Relaxed structures from a DFT study of the reaction SiH3N(CH3)2* → SiH2N(CH3)2* + H* on Ni/Si-terminated NiSi(111) precovered with 8.6 CO per nm²

They can include metastable forms and reference structures, such as a clean host or a free molecule. Learned potentials proposed many of the starting structures, and made any amorphous part.

A slab (C10Ni42O10Si48), relaxed in rev-vdW-DF2 with the first 51 atoms held:
110
Lattice="12.2077 0 0 -3.6401 9.4845 0 0 0 27.5" pbc="T T F"
Si 10.925 0.632 6
Si 5.643 3.794 6
Si 0.36 6.955 6
Ni 10.224 2.833 6.214
Ni 4.942 5.995 6.214
Ni -0.341 9.156 6.214
Si 5.426 0.475 6.349
Si 0.144 3.637 6.349
Si 7.069 6.798 6.349
Si 1.746 1.488 6.425
Si 8.671 4.65 6.425
Si 3.389 7.811 6.425
Ni 3.874 2.291 6.56
Ni -1.409 5.453 6.56
Ni 5.516 8.614 6.56
Si 8.455 1.331 6.774
Si 3.172 4.492 6.774
Si -2.11 7.654 6.774
Ni 6.365 2.25 7.511
Ni 1.083 5.412 7.511
Ni 8.008 8.573 7.511
Ni -0.119 1.743 7.78
Ni 6.806 4.905 7.78
Ni 1.523 8.066 7.78
Si 9.998 2.662 8.517
Si 4.716 5.824 8.517
Si -0.567 8.985 8.517
Ni 2.372 1.702 8.731
Ni 9.297 4.863 8.731
Ni 4.015 8.025 8.731
Si 6.102 0.357 8.942
Si 4.499 2.505 8.866
Si 0.82 3.518 8.942
Si -0.783 5.667 8.866
Si 7.745 6.68 8.942
Si 6.142 8.828 8.866
Ni 8.229 1.16 9.077
Ni 2.947 4.321 9.077
Ni -2.336 7.483 9.077
Si 0.603 0.2 9.291
Si 7.528 3.361 9.291
Si 2.246 6.522 9.291
Ni 10.721 1.119 10.028
Ni 5.438 4.28 10.028
Ni 0.156 7.441 10.028
Ni 4.236 0.612 10.296
Ni -1.046 3.773 10.296
Ni 5.879 6.934 10.296
Si 2.147 1.531 11.033
Si 9.072 4.692 11.033
Si 3.789 7.854 11.033
Ni 1.429 3.72 11.184
Ni 8.371 6.874 11.197
Ni 6.688 0.59 11.257
Si 8.84 1.39 11.341
Si 3.561 4.533 11.385
Si -1.712 7.71 11.359
Si 6.872 8.711 11.435
Si 5.168 2.397 11.512
Si -0.08 5.518 11.546
Ni 0.387 0.016 11.638
Ni 7.291 3.199 11.621
Ni 2.024 6.326 11.572
Si -0.305 2.246 11.849
Si 1.341 8.556 11.848
Si 6.568 5.417 11.865
Ni -0.758 9.477 12.546
Ni 9.736 3.113 12.582
Ni 4.443 6.318 12.588
Ni 4.974 8.951 12.608
Ni 3.306 2.657 12.818
Ni -1.998 5.808 12.799
Si 1.251 3.549 13.512
Si 8.2 6.657 13.512
Si 6.439 0.421 13.617
Si 9.54 1.161 13.875
Ni 5.828 2.665 13.891
Si 7.908 3.787 13.873
Si 4.223 4.386 13.938
Si 2.498 6.691 13.881
Si -1.028 7.584 13.873
Ni 7.481 8.869 13.885
Si 1.051 0.456 13.963
Ni 0.318 5.698 14.104
Ni -0.577 2.119 14.22
Ni 1.093 8.479 14.194
Si -1.522 4.258 14.34
Ni 6.297 5.449 14.257
Si 5.42 7.573 14.267
C 8.061 0.143 14.501
Si 3.461 1.176 14.551
C 3.184 5.384 15.268
C -1.989 8.489 15.318
O 4.625 8.563 15.429
C 5.999 2.374 15.645
C 9.169 4.116 15.556
C 7.364 8.714 15.66
C 0.204 5.625 15.903
C -0.411 2.201 16.007
C 1.269 8.564 15.981
C 6.276 5.52 16.056
O 3.107 5.362 16.463
O -2.084 8.31 16.491
O 8.894 4.137 16.709
O 6.183 2.192 16.766
O 7.356 8.623 16.807
O 0.145 5.572 17.049
O -0.246 2.256 17.141
O 1.463 8.612 17.11
O 6.228 5.591 17.198
